Simulation summary

| crystal | system | method | remark | O K-edge onset energy (σ = 0.25 Mb) [eV] | O K-edge XAS intensity-weighted average energy (IWAE, 528–548 eV) [eV] | X-ray absorption peak energy Ep (O K edge, 1st of 4 peaks) [eV] | E_peak (O K-edge XAS, 2nd of 4 peaks) [eV] | O K-edge XANES peak position (peak 3 of 4) [eV] | position of the 4th of 4 absorption peaks at the O K edge [eV] |
|---|---|---|---|---|---|---|---|---|---|
| amorphous InGaZnO4 of low density (5.24 g/cm³) | O atom (neighbours Ga at 1.75 Å (which has 3 O), Zn at 1.98 Å (5 O), Zn at 2.01 Å (4 O); 3.06 Å from the defect) at an O vacancy (charge +2; the missing O was bonded to 2 Ga and 1 Zn; nearest metals Ga at 2.3 Å, Ga at 2.8 Å, Zn at 3.4 Å and In at 4.0 Å), 1 eV broadening, energy scale calibrated to ZnO's measured peak | r2SCAN with a full core hole | such values missed their lab check; a learned potential made the glass | 530.27 | 538.38 | 530.8 | 534.1 | 536.5 | 539.0 |